With optB88-vdW//rev-vdW-DF2, we obtain for HCN adsorbed on the Co/Si-terminated CoSi₂(110) surface (remark: the same calculation in rev-vdW-DF2 missed its lab check) an adsorbate binding energy (negative = attractive) of -1.39 eV and a ΔE_form with CH₄, NH₃ and H₂ gases as the energy reference of 1.71 eV.

Calculations on an In atom (bonded to 5 O and 1 H; to 5 O without the defect; 2.23 Å from the defect) at an O vacancy holding one H (charge -1; as H on metal; the missing O was bonded to 4 In; nearest metals In at 1.8 Å, In at 2.0 Å, In at 2.6 Å, In at 2.8 Å and In at 3.4 Å) in amorphous mixed oxide of indium, gallium and zinc in the atomic proportions 4:1:1 with LAK on r²SCAN geometries (remark: such values missed their lab check, which had only other elements; a learned potential made the glass; it may ionize in a larger cell; metals trap two of the electrons, and in HSE06 such forms are almost never as stable as charge +1) yield a ¹¹⁵In nuclear quadrupole coupling constant (C_Q) of -207 MHz.

Calculations on the Ta-terminated rock-salt TaN(111) / Si-terminated fluorite CoSi2(111) junction (listed from the bottom up, matched at 13:9 surface cells, strained by up to 0.3%, each crystal's close-packed rows turned from the last one's by 14°) with r²SCAN + Landauer transport (remark: this method missed its lab check on sharp joins of pure metals; an idealized interface) yield a specific resistance of 2.06 fΩ m², an average reflection probability for electrons incident from the lower TaN of 79.8 %, a mean electron reflection probability for incidence from the upper CoSi₂ of 59.3 % and a Landauer–Büttiker conductance per unit area of 0.3383 ×10¹⁵ S/m².

With DD-r²SCAN, we obtain for an interstitial iron atom in beta-trisilicon tetranitride [#176] (N↑ − N↓ equivalent to 2 μB at q = -2 and 1 μB at q = -3) (remark: the same atoms are lower as another defect; may be a broken-symmetry spin state) a trap level Et − Ev (2−/3−) of 6.38 eV and a trap depth Ec − Et (2−/3−) of 0.57 eV.

Calculations on the reaction of [CdCl(H₂O)₅]⁺ with Cl⁻ in water to give dissolved [CdCl₂(H₂O)₄] and H₂O with LC-ωPBE-D3(BJ)/SMD//B3LYP-D4 with no outer waters (remark: the same calculation in ωB97M-V/SMD missed its lab check; the method's mean absolute error on like measurements is 8.8 log units) yield a log₁₀ K_bind (25 °C) of 8.4.

With ωB97M-V//r²SCAN+rVV10, we obtain for the etch step (*O)3Si(OH) + HF(g) + HF(g) → (*O)2SiF(OH) + *OH + HF(g) (HF breaking the Si-O back bond, with a second HF as the proton's relay) on a-SiO₂ surface, OH coverage 4.1 nm⁻² (initial d(Si–O) = 1.59, 1.61, 1.64, 1.65 Å at one Si site, 1.45 nm² supercell) (remark: not checked against measurements; a better way to the gas may need less; one patch of a glass that a learned potential made; one site of one small amorphous model; the surface is metastable, as it has a lower form) a product desorption energy of 0.31 eV.

Calculations on Ge–Ge bond cleavage in the SiGe cluster model GeH(GeH₃)(SiH₃)-GeH₃ by HF₂⁻ in aqueous solution (3 extra explicit H2O, [etchant] = 1 M, direct route, no adduct) with ωB97M-V/C-PCM//B3LYP-D4 (remark: this method missed its lab check) yield a G(reactant complex) − G(separated reactants) at 25 °C of 42.2 kJ/mol, a Gibbs energy of the transition state relative to the separated reactants (Ge-F forms, Ge-Ge breaks and H transfer, 25 °C) of 158.4 kJ/mol and a ΔG(separated reactants → product complex) at 25 °C of 51.0 kJ/mol.

Calculations on the reaction Si-CH3 + H2O → Si-OH + CH4 of one molecule with one Si-CH3 bond in amorphous carbon-doped silicon oxide (SiCOH) with a methyl/Si molar ratio of unity (represented by Si₂₂C₂₂O₃₃H₆₆) (1.85 Å bond selected for a low-energy activated complex, first shell of 2 O and 2 C for the attacked Si, 3 H and 1 Si for the leaving C, Si–C–neighbor angles 111°, 111°, 113°) with r²SCAN+rVV10 (remark: not checked against measurements; the glass is a bond-switching model) yield a pre-reactive complex energy relative to the separated reactants (free molecule and empty glass) of -0.47 eV.